At the r2SCAN on HSE06 geometries level, substitutional Tc on the Ga site in 3C-GaP (charge -1, spin 1/2, about C3v symmetry, nucleus: P with 1 Tc at 2.33 Å and 3 Ga at 2.34 Å, 2.33 Å from the atom with the most spin) shows a net spin on the atom (in its Voronoi cell) of 0.076 electrons. According to HSE06+D3(BJ), interstitial oxygen near the interface between amorphous HfO2 and monolayer MoS2 (0.1 Å into the monolayer MoS2 from interface 2, bonded to 3 Hf at charge +2, bonded to 3 Hf at charge -2) (remark: one site in one model; one charge is only metastable; includes a wider rearrangement of the stack; the defect moves or rebonds away from this site; its depth differs with its charge; this method missed its lab check) has a transition level above valence band of monolayer MoS2 (0/-1) of 2.77 eV, a transition level below conduction band of monolayer MoS2 (0/-1) of -0.65 eV, a transition level above valence band of amorphous HfO2 (0/-1) of 3.67 eV and a transition level below conduction band of amorphous HfO2 (0/-1) of 1.88 eV. According to ωB97X-D3(BJ), the gas-phase oxidative addition Ru(CH2CHCHCH2)(CO)2 + H2O → RuH(CH2CHCHCH2)(OH)(CO)2 has a Hirshfeld charge on the Ru in the first reactant of 0.31 e, a O-H distance (reacting bond in the second reactant) of 0.96 Å, a O-H Mayer bond order (reacting bond in the second reactant) of 1.00 and a Hirshfeld charge on the O in the second reactant of -0.33 e. According to transition-state theory on HSE06-D3(BJ) on r2SCAN+rVV10 geometries, one Si atom on free-standing pristine monolayer h-BN (remark: not checked against measurements; bonds of the sheet break open; the atom probably desorbs more easily than it passes; assumes that the spin changes freely; rough, by a factor of ten or more; no tunnelling) has a log10 of the rate of crossing the barrier through the sheet in s⁻¹ (from where it lands, 25 °C) of -85.7 and a log10 of the rate of crossing the barrier through the sheet in s⁻¹ (from where it lands, 400 °C) of -31.7. According to r2SCAN on r2SCAN+rVV10 geometries, a surface Si atom (bonded to H, 4 Ni and Si; 0.2 Å above the adsorbate-free surface's top heavy atom) beside reacted BuSH (split into C4H9S (on Si) and H (on Si)) on clean NiSi(010) (Pnma setting, b the shortest axis) (adsorbate coverage of 0.89 per nm²) (remark: the thin slab distorts; the surface is metastable, as it has a lower form; other products may be lower) has a Bader charge of Si (ground state) of 0.96 e and a Bader charge of Si (with the core hole, counting its charge) of 0.03 e. At the RPBE on r2SCAN geometries level, vacancy-assisted Au migration in hexagonal C2SiTi3 (P63/mmc) (on the Si sublattice, in a pair with one Si vacancy) (remark: not checked against measurements; activation energies built on it missed their lab check) shows a migration barrier (within the (001) plane) of 0.57 eV and a top of the highest hop in which the guest moves (above the lowest guest-vacancy pair) of 0.22 eV. At the rev-vdW-DF2//r2SCAN+rVV10 level, MeOH adsorbed on fluorinated rutile GeO2(110), with 5.6 terminal F and 5.6 bridging F per nm² (adsorbed as the whole molecule, 0.93 per square nanometre) (remark: not checked against measurements; the gap nearly closes, so it's sensitive to the cell and method; depends on the slab's thickness) shows an adsorption energy (negative if bound) of -0.39 eV. At the DD-PBE0 on HSE06 geometries level, a pair made of substitutional C on the N site and substitutional Ge on the Al site in wurtzite AlN (charge +1, spin 1/2, about Cs symmetry, nucleus: N with 4 Al at 1.89 to 1.91 Å, 3.02 Å from the atom with the most spin, mean of 2 alike) shows an isotropic ¹⁴N hyperfine coupling a of 4.76 MHz, an axial ¹⁴N hyperfine coupling b (A∥ = a + 2b) of 2.90 MHz, a quadrupole coupling eQVzz/h of ¹⁴N of 0.28 MHz and a net spin on the atom (in its Voronoi cell) of 0.052 electrons. At the r2SCAN+rVV10 level, the reaction O-H* + Al(OMe)3 → O-Al(OMe)2* + MeOH (first ligand exchange) on α-cristobalite SiO2(101) with 4.9 single silanols per nm² (1.63 nm² cell) shows a calculated gap of the thin slab with its surface states (before the step) of 6.71 eV, a calculated gap of the thin slab with its surface states (at the transition state) of 5.30 eV and a calculated gap of the thin slab with its surface states (after the step, with any gaseous product gone) of 5.40 eV. At the r2SCAN on HSE06 geometries level, a pair made of substitutional Sr on the Hf site and substitutional Ta on the Hf site in HfO4Zr (Pc) (polar orthorhombic phase, Hf and Zr in alternate (001) planes, charge 0, spin 1/2, about C1 symmetry, nucleus: Ta with 7 O at 1.85 to 2.28 Å, part of the defect, 3.74 Å from the atom with the most spin) (remark: transition-metal guests' couplings missed their lab check; this charge is never the stable one; the isotropic part lacks core polarization; in a test radical the isotropic part was over 25% off the all-electron value) shows an axial ¹⁸¹Ta hyperfine coupling b (A∥ = a + 2b) of 0.12 MHz. According to DFT (r2SCAN), an In atom (bonded to 5 O; 3.85 Å from the defect) at interstitial H (charge -1; as H on metal; nearest metals In at 1.8 Å, In at 2.2 Å, In at 2.5 Å, Ga at 3.0 Å and Ga at 3.2 Å) in amorphous ternary oxide containing indium and gallium in a mole ratio of 1 to 1 (remark: not checked against measurements; a learned potential made the glass; usually not the lowest form at this charge; without the cell's charged background, about 0.2 eV higher per unit of positive charge; with the core hole its sign may differ) has an initial-state In 1s binding-energy shift (relative to its element's mean in the defect-free film) of -0.26 eV and an initial-state In 1s binding-energy shift (relative to the same atom without the defect) of -0.11 eV. According to PBEsol ΔSCF on r2SCAN+rVV10 geometries, a Si atom (in F3Si; bonded to 3 F, and to N of the surface) of reacted SiF4 (split into F3Si (on N and Si) and F (on Si)) on clean β-Si3N4(0001) slab (adsorbate coverage of 0.67 per nm²) (remark: its lab check passed, but had no case like this; the surface is metastable, as it has a lower form; other products may be lower) has a core-level Si 2p3/2 binding energy (from the vacuum level of the adsorbate-free surface, calibrated to one measured line) of 110.08 eV and a core-level Si 2p3/2 binding-energy shift (relative to the substrate's own line) of 3.36 eV.